{"compound": "Ga2Pu", "space_group": "P6/mmm, no. 191", "method": "DFT-r2SCAN", "Pu spin moment magnitude (with SOC) [Bohr magnetons]": 4.86, "net spin moment μ_S from a spin-orbit calculation [μB per formula unit]": 5.26}
{"compound": "VTl2Br5", "space_group": "Cmcm, no. 63", "method": "r²SCAN+U+rVV10", "V spin moment magnitude (with SOC) [Bohr magnetons]": 1.86}
{"compound": "SnTiTe2", "space_group": "R-3m, no. 166", "method": "r²SCAN+rVV10", "Ti spin moment magnitude (with SOC) [Bohr magnetons]": 0.37}
{"compound": "GaMnBi2O6", "space_group": "P1, no. 1", "method": "r²SCAN+U", "Mn spin moment magnitude (with SOC) [Bohr magnetons]": 3.33, "net spin moment μ_S from a spin-orbit calculation [μB per formula unit]": 4.00}
{"compound": "PtCo4Hf5", "space_group": "P4/mmm, no. 123", "method": "DFT-r2SCAN", "Hf spin moment magnitude (with SOC) [Bohr magnetons]": 0.15}
{"compound": "AlNiTeO6", "space_group": "P42nm, no. 102", "method": "r²SCAN+U", "Ni spin moment magnitude (with SOC) [Bohr magnetons]": 1.03}
{"compound": "NiEuAtO6", "space_group": "P312, no. 149", "method": "r²SCAN+U", "Eu spin moment magnitude (with SOC) [Bohr magnetons]": 6.00, "Ni spin moment magnitude (with SOC) [Bohr magnetons]": 1.65, "net spin moment μ_S from a spin-orbit calculation [μB per formula unit]": 7.97}
{"compound": "Ta4FeNi", "space_group": "P4/mcc", "method": "DFT-r2SCAN", "Fe spin moment magnitude (with SOC) [Bohr magnetons]": 1.55, "net spin moment μ_S from a spin-orbit calculation [μB per formula unit]": 0.78}